First-principles data

| Crystal | System | Method | Remark | Infrared intensity (per cell, field normal to the surface) [km/mol] |
|---|---|---|---|---|
| otherwise H-covered Si(111) | band of the Si-Cl stretch of Cl bonded to Si (one mode per cell) at the reacting site after the step SiHCl3(g) → SiHCl2* + Cl* (at two neighbouring top atoms (bare Si and bare Si)), 1.2 nm² cell | rev-vdW-DF2 | not checked against measurements; the product may have lower forms | 6.9 |
| hydroxylated m-HfO₂(-111) (2.3 terminal OH and 2.3 μ-OH per nm²) | band of the antisymmetric Hf-O stretch of O bonded to three Hf and Mo (one mode per cell) at the reacting site after the step O-MoO2Cl* + H2O → O-MoO2(OH)* + HCl (earlier: MoO2Cl2 binds at O-H and loses Cl as HCl), A_cell = 1.3 nm² | r2SCAN+rVV10 | not checked against measurements; the product may have lower forms; less sure, as it couples to atoms that were held | 23 |